Calculated properties

At the RPBE//r2SCAN+rVV10 level, the reaction Al* + 3 F* + 2 CH4(g) → AlF(CH3)2(g) + 2 HF(g) at the added Al atom (originally bonded to 5 F) on AlF3/α-AlF3(01-12) with one AlF3 unit added (periodic surface cell, 1.92 nm² in area) (remark: r2SCAN+rVV10 missed its lab check on which materials etch) shows an overall reaction energy per atom removed of 5.36 eV.

At the RPBE//r2SCAN+rVV10 level, the reaction Ga* + 3 F* + 3 CH4(g) → Ga vacancy + Ga(CH3)3(g) + 3 HF(g) at a top Ga atom (originally bonded to 3 F and 2 O) on β-Ga2O3(010) slab with a fluorinated surface holding 11.6 F per nm² (periodic surface cell, 1.37 nm² in area) (remark: r2SCAN+rVV10 missed its lab check on which materials etch; the surface is metastable, as it has a lower form) shows an overall reaction energy per atom removed of 5.08 eV.

At the r2SCAN+rVV10 level, the reaction Hf* + 4 F* + 3 Sn(acac)2(g) → Hf vacancy + HfF(acac)3(g) + 3 SnF(acac)(g) at a top Hf atom (originally bonded to 5 F and 1 O) on a-HfO2 with 6.7 F/nm² (periodic surface cell, 1.19 nm² in area) (remark: this method missed its lab check on which materials etch; one patch of a glass that a learned potential made; the surface is metastable, as it has a lower form) shows an overall reaction energy per atom removed of 3.32 eV.

According to HSE06-D3(BJ)//r2SCAN+rVV10, the reaction Zn* + 2 F* + en(g) → Zn vacancy + ZnF2(en)(g) (en = ethylenediamine) at a top Zn atom (originally bonded to 4 F and 1 O) on fluorinated wurtzite ZnO (10-10) surface with an F coverage of 11.9 nm⁻² (periodic surface cell, 1.34 nm² in area) (remark: not checked against measurements; the surface is metastable, as it has a lower form) has an overall reaction energy per atom removed of 0.99 eV.